CsCl-type ruthenium monosilicide by PET-MAD-S 1.6 (machine-learned potential) (remark: without LO-TO splitting) → highest phonon wavenumber at q = 0 (without LO–TO splitting) 247 cm-1
α-cadmium(II) sulfate in Pmn21, ε_biax = -1.5% in the (001) plane by GGA-PBE (remark: without LO-TO splitting) → highest phonon wavenumber at q = 0 (without LO–TO splitting) 1107 cm-1